First-principles data

La4YSe5 (No. 87) was studied in PBEsol, where its DOS near E_F (about ±0.2 eV) equals 0.549 states/eV per atom, its G_VRH equals 33.75 GPa, its E_Hill equals 88.66 GPa, its stiffness matrix element C11 equals 172.1 GPa, its stiffness matrix element C12 equals 46.60 GPa and its stiffness matrix element C13 equals 19.93 GPa.
Within HISS, the (110) surface plane of Tl2Cu2GeTe4 (No. 42) (12.4 Å thick layer) is found to have a calculated bandgap energy of 1.43 eV.
Within PBEsol, AlIn5Ga6O18 (P1) is found to have a ΔH_f of -1.80 eV per atom.
SrFeB (No. 129) was studied in HSE06, where its DOS near E_F (about ±0.4 eV) equals 0.397 states/eV per atom, its spin polarization P close to the Fermi level equals -1.88 % and its largest single-site spin moment (m_max) equals 1.569 Bohr magnetons.
SrCuO6I (No. 149) was studied in HISS, where its reciprocal of the direction-averaged inverse hole effective mass equals 2.282 mₑ and its largest single-site spin moment (m_max) equals 1.139 Bohr magnetons.
The (010) surface plane of La2PdZn (No. 11) (9.2 Å thick layer) was studied in rev-vdW-DF2 (remark: doubtful: it includes the strain energy of another functional's geometry), where its surface formation energy equals 0.99 J m-2.
Within HISS, B_N (site 2 of 2) in Ta5CN4 (No. 187) (1-in-16 replacement) is found to have a DOS near E_F (about ±0.4 eV) of 0.317 states/eV per atom.
Neutral Pt_La in LaPt4Zn2Al (No. 166) (32-atom supercell) was studied in PBEsol, where its DOS near E_F (about ±0.4 eV) equals 0.402 states/eV per atom.
Within PBEsol, As substituting for Sb in Ga2AlPSb2 (Cm) (1 in 10) is found to have an energy of substitution of -0.41 eV.
Within HSE06, the (0001) surface plane of hexagonal Ni3In (4.2 Å thick layer) (remark: doubtful: it includes the strain energy of another functional's geometry) is found to have a surface formation energy of 1.02 J m-2.
Within PET-OMat-S (machine-learned potential), FeNi5As (No. 123) is found to have a cell volume per atom of 12.1 A^3/atom.
Bi_Si (site 1 of 3) in VNi2Si3 (No. 115) (with 16.7% bismuth) was studied in PBEsol+DMFT, where its largest screened d-shell local moment in the paramagnetic phase equals 1.139 Bohr magnetons and its instantaneous d-shell moment (maximum over sites) equals 2.218 Bohr magnetons.